Calculations on Fe2 Si1 in P-3m1 with HSE06 (remark: doubtful: the cell's symmetry or starting geometry may have kept it from a lower structure) yield a mean density of states in a window of roughly ±0.2 eV centred on E_F of 0.431 states/eV per atom and a near-E_F spin polarization of -50.11 %.
With r2SCAN, we obtain for Al2 Ga1 In3 Sb6 in P31m a cell volume per atom of 32.1 Å^3/atom.
As measured, unstrained Ga2O3 (β, C2/m) has a smallest direct gap of 4.9 eV (ARPES). Calculations on Rh2O3(II)-type Ga2O3 (uniaxial [001] strain of +2%, laterally clamped) with GW (G0W0@r2SCAN) yield a theoretical minimum direct band gap of 4.544 eV.
Calculations on Mo1 O6 Sr2 W1 in P-1 with PBEsol+DMFT yield a largest screened d-shell local moment in the paramagnetic phase of 1.111 μB, a largest instantaneous d-shell moment m_inst of 1.979 μB and a mass enhancement factor of 2.197.
With r2SCAN, we obtain for CdHgS2 in R3m (remark: doubtful) an average κ_L at 300 K of 1.692 W m⁻¹ K⁻¹, a c-axis κ_lat at 300 K of 1.347 W m⁻¹ K⁻¹ and an isotopically pure lattice thermal conductivity κ_pure at 300 K, averaged over x, y and z of 1.709 W m⁻¹ K⁻¹.
Calculations on Ca1 Mg2 Sb2 in P-3m1 with PBEsol on HSE06 bands+SOC yield an electron mobility (directional average, 300 K) of 140.4 cm²/(V s), an ab-plane electron mobility μ_e at T = 300 K of 180.7 cm²/(V s), a μ_e along c at 300 K of 59.76 cm²/(V s), a directionally averaged hole mobility at 300 K of 200.8 cm²/(V s), a basal-plane hole mobility at 300 K of 143.4 cm²/(V s) and a hole mobility parallel to c at T = 300 K of 315.6 cm²/(V s).
Calculations on Cr3 Hf2 Mn1 in R-3m (uniaxial [11-20] strain of +3.6%, laterally clamped) with r2SCAN+rVV10 yield a theoretical band gap E_g of 0.00 eV.
Calculations on NiSnGe in F-43m with LAK yield a theoretical band gap E_g of 0.00 eV.
With vdW-DF-cx, we obtain for 4H-Cu a mean density of states in a window of roughly ±0.2 eV centred on E_F of 0.299 states/eV per atom and a total energy with respect to the face-centered cubic phase of 3.01 meV atom⁻¹.
With PBEsol, we obtain for Ag1 Na1 Te1 in Cmme (remark: doubtful) a unit-cell edge length c of 4.969 Å.
Calculations on At4 La1 Se3 Te1 Y3 in Cm with PET-MAD-S 1.6+D3(BJ) (machine-learned potential) yield a G_VRH of 7.18 GPa, an aggregate Young's modulus Y (VRH) of 19.44 GPa and a ν_VRH of 0.354.
With r2SCAN+D3(BJ), we obtain for O2 S1 in Aea2 (under an applied pressure of 1 GPa) a lowest ω_opt(Γ) (< 0 if imaginary) of 76.90 1/cm.
Calculations on Mg3 Ni6 W2 Zn1 in I4mm with r2SCAN yield a cell volume per atom of 13.0 Å^3/atom.
With r2SCAN, we obtain for KHg2GaTe4 in I-42m (remark: without LO-TO splitting) a highest phonon wavenumber at q = 0 (without LO–TO splitting) of 213 1/cm.
Calculations on Ga3P2As in P3m1 (+3% biaxial strain in the (0001) plane, other dimensions held) with r2SCAN yield an elastic strain energy of 22.44 meV atom⁻¹ and an average in-plane stress (tensile positive) of 5.461 GPa.
With r2SCAN, we obtain for Ir1 Mn1 in Pmma a mean density of states in a window of roughly ±0.4 eV centred on E_F of 0.907 states/eV per atom and a largest atomic spin magnetic moment of 3.489 μB.
Calculations on Nb1 Sb2 Sn2 Zr1 in P4mm with rev-vdW-DF2 yield a mean density of states in a window of roughly ±0.2 eV centred on E_F of 0.336 states/eV per atom.
With WC, we obtain for Cu1 Ta1 in Cmcm a mean density of states in a window of roughly ±0.2 eV centred on E_F of 0.686 states/eV per atom and an avg. Fermi velocity v_F of 4.035 10⁵ m/s.
With PET-OMAD-S (machine-learned potential), we obtain for As1 La1 Ru2 Si1 in I4mm a G_VRH of 71.85 GPa, an aggregate Young's modulus Y (VRH) of 182.0 GPa, an elastic modulus C11 of 236.8 GPa, an elastic modulus C12 of 125.4 GPa, an elastic modulus C13 of 76.27 GPa and an elastic modulus C33 of 171.1 GPa.
Calculations on Pb5 Pt6 Sn1 in R32 (biaxial ε_∥ = -0.75%, (0001) plane) with r2SCAN yield a cell volume per atom of 21.7 Å^3/atom.
Calculations on Ga2 Te5 in I4/m (uniaxial [100] strain of +2.25%, laterally clamped) with LDA yield a lowest ω_opt(Γ) (< 0 if imaginary) of 61.52 1/cm.
Calculations on Cu1 In1 La1 Pd1 in R3m with mBEEF (remark: doubtful: it includes the strain energy of another functional's geometry) yield a formation energy of -0.61 eV per atom.
With HSE06, we obtain for Br3 Cs1 Rb2 in P-3m1 (cell parameters taken from CsRb2Cl3) a lowest ω_opt(Γ) (< 0 if imaginary) of 52.05 1/cm.
Calculations on Ge3 Pb2 Si1 in Cm with r2SCAN yield a calculated density of 6.575 g/cm³, an average nearest-neighbor distance of 2.511 Å, a cell length a of 14.11 Å, a cell parameter along the b axis of 4.276 Å, a unit-cell edge length c of 6.111 Å and a cell angle beta (conventional cell) of 115.2 °.
Calculations on YNiSiN in P4/nmm with r2SCAN yield an e-ph resistivity at 300 K (I ∥ ab) of 24.07 micro-ohm cm, a c-axis electron-phonon resistivity at 300 K of 37.77 micro-ohm cm, a total EPC strength λ of 0.333 and an electron MFP at 300 K of 6.734 nm.
Calculations on As2 Ba1 Mg2 Sb2 Sr3 in Cm with PBEsol yield a B_0 of 38 GPa.
With PBEsol, we obtain for Al3 B2 Ga2 P7 in R3m a m_e* of 0.41 mₑ.
Calculations on Ge1 Hf2 O8 Zr1 in C222 with LDA yield a theoretical minimum direct band gap of 4.005 eV.
With r2SCAN, we obtain for h-BN-type MgO (biaxial ε_∥ = -0.75%, (11-20) plane) an elastic strain energy of 0.733 meV atom⁻¹ and an average in-plane stress (tensile positive) of -1.529 GPa.
With MACE-MPA-0 (machine-learned potential), we obtain for Bi1 Ni1 Pd1 in P-62m a cell volume per atom of 18.2 Å^3/atom.
With HSE06, we obtain for La1 Mg1 Sn1 in P4/nmm a mean density of states in a window of roughly ±0.2 eV centred on E_F of 0.664 states/eV per atom.
With HSE06, we obtain for Ca1 Sr1 Te2 in R3m a theoretical band gap E_g of 2.53 eV.